Task: estimate the PBEsol result for Si6C (space group #160) (under uniaxial strain of -0.75% in the [11-20] direction).
Answer: strain averaged over the two transverse directions 0.185 %